At the r2SCAN+rVV10 level, Zr3C (space group Immm) shows a density of states within about 0.2 eV of the Fermi level of 0.827 states/eV per atom and a mean Fermi velocity of 2.966 10⁵ m/s.

At the rVV10 level, ScI3 (space group R-3) ((0001) in-plane biaxial strain of +3%) shows a lowest optical phonon at the zone centre (negative if imaginary) of 41.68 cm⁻¹.

At the HSE06 level, SnHgAg2S2TeSe (space group P1) shows a volume of 27.8 Å³/atom.

At the HISS level, Ta2GeSi3 (space group P4/nmm) (on the lattice of W2GeSi3) shows a calculated band gap of 0.00 eV. When unstrained TaGe0.5Si1.5 (alloy) is measured, the band gap is 0 eV (metallic, no gap).

At the HSE06 level, WNb (space group P21/m) shows a volume of 16.6 Å³/atom.

According to HISS, Nb2Mg3O8 (space group C2/m) (uniaxial strain ε = -1.5% along [001]) has a volume of 11.6 Å³/atom.

According to r²SCAN, CrNb4 (space group I4/m) has a lowest optical phonon at the zone centre (negative if imaginary) of 148.8 cm⁻¹.

According to PBEsol+D3, PbBaS2 (space group Pm) has a mean electron mass of 0.22 m_e.

At the PBEsol level, K2Li4AsSb (space group Pmm2) shows a hole mass (harmonic mean over directions) of 0.346 m_e, a shear modulus (Hill average) of 12.37 GPa, a Young's modulus (Hill average) of 30.59 GPa, a Poisson's ratio (Hill average) of 0.237 and a longitudinal speed of sound in a polycrystal of 3.768 km/s.

According to r²SCAN, CaS3 (space group Aea2) ((001) in-plane biaxial strain of -1.5%) has a calculated band gap of 1.19 eV.

According to LDA, AlYAs2 (space group P3m1) has a calculated smallest direct gap of 1.180 eV.

At the LDA (VWN) level, Li2O (space group P42/mnm) ((001) in-plane biaxial strain of +1%) shows a calculated band gap of 3.34 eV. Experiment gives unstrained Li2O (Fm-3m) a band gap of 8.0 eV (single crystal).

According to PET-MAD-S 1.6 (machine-learned potential), Sn2MgS3 (space group P-3m1) has a volume of 22.4 Å³/atom.

According to r²SCAN, Cu3Rh2 (space group I4/mmm) (external pressure of 8 GPa) has a change in volume of -3.709 %.

According to LDA, Rh3P3I5Br (space group P31m) has an energy of formation of -0.66 eV/atom.

According to PBEsol, Pd2Nb (space group Immm) has a phonon-limited resistivity at 300 K of 10.9 μΩ cm.